formula, symmetry, system, method, remark, result
Nd₃Rh₇Sb₄, "C2/m, No. 12", -, r2SCAN, -, formation energy -0.81 eV per atom
Ag3Cd, I4/mmm, -, "phonons alone in PBEsol, at 300 K, with spin-orbit coupling", -, "phonon-limited resistivity at 300 K, with spin-orbit coupling 2.76 μΩ cm; mean free path of electrons at 300 K, with spin-orbit coupling 31.5 nm"
Mg₂HgS₃, "Cmc2₁, No. 36", -, r2SCAN+rVV10, -, formation energy -1.16 eV per atom
CuCdAlTe₃, "C222₁, No. 20", "temperature: 600, bands: hse06, carriers: electrons, doping: 19", "AMSET without the carriers' screening of phonons (r2SCAN's bands fitted to HSE06's, with spin-orbit coupling)", -, Seebeck coefficient with 10¹⁹ electrons per cm³ at 600 K by AMSET -153 μV/K; peak power factor with electrons at 600 K by AMSET along the best axis 7.0 μW/(cm K²); ratio of the best axis's peak power factor with electrons at 600 K by AMSET to the worst axis's at that doping 1.2
betaI-lithium cobalt silicate, -, -, r2SCAN+U, -, lowest optical vibration at Γ 88 cm⁻¹
Cu₃SeBr₂, "Imm2, No. 44", -, r2SCAN, -, volume 22.0 Å³ per atom
CrCo₆Ga₅, "P3̄m1, No. 164", -, r2SCAN, -, density 8.98 g/cm³; energy above competing phases 13 meV/atom; cohesive energy 3.98 eV/atom; states at Fermi level 0.33 per eV per atom
calcium trisulfide (CaS₃), "Aea2, No. 41", -, r2SCAN+rVV10, -, magnetic moment 0.00 μB per atom
Sc₂InS, "R3̄m, No. 166", -, anisotropic Eliashberg theory in r2SCAN, -, "superconducting temperature by anisotropic Eliashberg theory in r2SCAN, with any correction for spin-orbit coupling 0.0 K"
BaSrFe4O8, P-31m, "gap: HSE06, wavelength: 589, thickness: 200", "r2SCAN+U with independent particles and HSE06's gap, where absorption reaches 1 per μm", -, photon energy at which absorption reaches 1 per μm 4.76 eV
ordered Hg₀.₅Zn₀.₅Se₀.₅S₀.₅, "R3m, No. 160", "temperature: 300, mass of: Hg, mass: 112.4", "Boltzmann equation in r2SCAN+rVV10, with Hg's mass set to 112.4", -, "mean lattice thermal conductivity at 300 K by the Boltzmann equation in r2SCAN, with one element's mass changed 1.80 W/(m K); lattice thermal conductivity in its best direction at 300 K by the Boltzmann equation in r2SCAN, with one element's mass changed 2.04 W/(m K); lattice thermal conductivity in its worst direction at 300 K by the Boltzmann equation in r2SCAN, with one element's mass changed 1.31 W/(m K); ratio of the best direction's lattice thermal conductivity to the worst's at 300 K by the Boltzmann equation in r2SCAN, with one element's mass changed 1.55; mean lattice thermal conductivity with one isotope of each element at 300 K by the Boltzmann equation in r2SCAN, with one element's mass changed 1.81 W/(m K); mean width of the phonons, as a share of their frequency, at 300 K by the Boltzmann equation in r2SCAN, with one element's mass changed 5.26 %"
SrPt6As2, Pa-3, "wavelength: 532, thickness: 10", "PBEsol, for the best-conducting or the mean polarisation", above a zero of ε1 at 1.96 eV that is too damped to count, energy of the lowest plasmon for the best-conducting or the mean polarisation 22.34 eV